First-principles data

According to DFT-PBE, the (101) surface of PdNi2 (I4/mmm) (10.3 Å film) has a surface energy σ of 1.83 J/m².

According to DFT-r2SCAN, the (001) surface of In (I4/mmm) (11.3 Å film) (remark: doubtful: the k-mesh, or the interpolation on it, may be too coarse) has a surface energy σ of 0.42 J/m². Measurements on In (I4/mmm) find a mean surface energy of 0.63 J/m² (generally measured just below melting point).

At the SevenNet-0 (machine-learned potential) level, a (1 1 0)-oriented TiWMoNi surface (F-43m, no. 216) (6.6 Å film) shows a surface energy σ of 2.34 J/m².

At the PW91 level, a (1 1 0)-oriented Ti2CN surface (P4/mmm, no. 123) (8.5 Å film) shows a surface energy σ of 1.49 J/m².

At the DFT-PBE level, a (11-20)-oriented GaAl3As4 surface (P-3m1, no. 164) (5.6 Å film) (remark: doubtful: it includes the strain energy of another functional's geometry) shows a surface energy σ of 0.51 J/m².

At the DFT-PBEsol level, a (0 0 1)-oriented bcc Ta surface (9.8 Å film) shows a surface energy σ of 2.78 J/m². As measured, Ta (Im-3m) has a mean surface energy of 2.5 J/m² (solid-vapor, at the melting point).

At the SevenNet-l3i5 (machine-learned potential) level, a (0 0 1)-oriented rutile CrO2 surface (P4_2/mnm, no. 136) (7.2 Å film) shows a surface energy σ of 1.37 J/m².

At the DFT-PBEsol level, a (1 1 0)-oriented TiNbGe4 surface (F222, no. 22) (6.5 Å film) shows a surface energy σ of 1.61 J/m².